Calculated properties

[r2SCAN+rVV10] tetragonal Sn(100)/cubic LiZn(100): work of separation = 1.58 J/m², shortest distance across = 2.87 Å, contact potential = 0.666 eV
[r2SCAN+rVV10] W(110) on MgGa2O4(001) (spinel type) (remark: this method failed a lab check: a work of adhesion's change between two substrates): work of separation = 1.36 J/m², work of adhesion (at most twice the metal's surface energy) = 1.36 J/m², contact angle = 131 degrees
[r2SCAN+rVV10] β-MoTe2(001)/fcc Cu(111), coincidence cell 3: work of separation = 1.14 J/m², shortest distance across = 2.59 Å, contact potential = -0.319 eV
[r2SCAN+rVV10] hexagonal Co(0001)/hexagonal Mn5Ge3(0001): work of separation = 3.10 J/m², shortest distance across = 2.36 Å, contact potential = 0.745 eV
[r2SCAN+rVV10] cubic Laves phase YRh2(100)/tetragonal CaMoO4(001) (remark: this method failed a lab check: work of separation): work of separation = 1.75 J/m²
[r2SCAN+rVV10] B2 NdHg(100)/cubic BaZrO3(100) (remark: this method failed a lab check: work of separation): work of separation = 1.97 J/m²
[r2SCAN+rVV10] C-type Lu2O3(110)/cubic ZnTe(110): work of separation = 0.559 J/m², shortest distance across = 1.96 Å, interface dipole = -1.52 eV
[r2SCAN+rVV10] Fm-3m PbSe(100) on P4/nmm CaHI(001): work of separation = 0.243 J/m², shortest distance across = 3.68 Å, interface dipole = 0.0100 eV
[r2SCAN+rVV10] hexagonal Ru(0001)/hexagonal Zr(0001): work of separation = 5.24 J/m², shortest distance across = 2.51 Å, contact potential = 0.578 eV
[r2SCAN+rVV10] face-centered cubic Ag(100)/cubic NbO(100): work of separation = 2.72 J/m², shortest distance across = 2.58 Å, contact potential = 0.985 eV
[r2SCAN+rVV10] tetragonal CuAl2(101)/tetragonal K2HgO2(101), coincidence cell 4 (remark: this method failed a lab check: work of separation): work of separation = 0.995 J/m²
[r2SCAN+rVV10] α-Al(100)/cubic NbO(100): work of separation = 2.95 J/m², shortest distance across = 2.71 Å, contact potential = 0.992 eV
[r2SCAN+rVV10] cubic PdCu3(100)/tetragonal BaO2(001) (remark: this method failed a lab check: work of separation): work of separation = 2.05 J/m²
[r2SCAN+rVV10] α-Co2Si(001)/cubic TiN(100): work of separation = 2.37 J/m², shortest distance across = 1.89 Å, contact potential = 2.02 eV
[r2SCAN+rVV10] P6222 NbSi2(10-10) on P42/nmc HfO2(101) (remark: this method failed a lab check: work of separation): work of separation = 1.61 J/m²
[r2SCAN+rVV10] monoclinic Pt3Si(11-1)/trigonal GaAsO4(0001) (remark: this method failed a lab check: work of separation): work of separation = 1.78 J/m²
[r2SCAN+rVV10] Ir(111) on Si-terminated La2SiO5(010) (X1 oxyorthosilicate type) (remark: this method failed a lab check: a work of adhesion's change between two substrates): work of separation = 1.10 J/m², work of adhesion (at most twice the metal's surface energy) = 1.10 J/m², contact angle = 128 degrees
[r2SCAN+rVV10] orthorhombic ScAlN2(010) [wurtzite (10-10)]/orthorhombic Ag2SeO4(011): work of separation = 1.88 J/m², shortest distance across = 2.10 Å, interface dipole = -1.44 eV
[r2SCAN+rVV10] P4mm PbTiO3(210) on P4/nmm SrHBr(001): work of separation = 0.631 J/m², shortest distance across = 2.77 Å, interface dipole = -0.272 eV
[r2SCAN+rVV10] hexagonal InN(0001)B/cubic SrF2(111), coincidence cell 2: work of separation = 1.08 J/m², shortest distance across = 2.34 Å, interface dipole = 1.68 eV
[r2SCAN+rVV10] Fm-3m Ir(110) on Pnma Sn2S3(101) (remark: this method failed a lab check: work of separation): work of separation = 2.74 J/m²
[r2SCAN+rVV10] F-43m TiCoSb(110) on F-43m BeS(110): work of separation = 0.967 J/m², shortest distance across = 2.30 Å, interface dipole = -0.605 eV
[r2SCAN+rVV10] body-centered cubic V(110)/tetragonal Nb5Se4(110): work of separation = 2.74 J/m², shortest distance across = 2.52 Å, contact potential = 1.36 eV
[r2SCAN+rVV10] β-Zr2N2S(0001)/antifluorite Be2C(111): work of separation = 0.682 J/m², shortest distance across = 1.86 Å, interface dipole = 0.756 eV